Simulation summary

According to rVV10, an ultrathin sheet of BaBi2O4 (No. 166) (3 layers thick) has a hole conductivity effective mass (directional harmonic mean) of 0.744 m_0.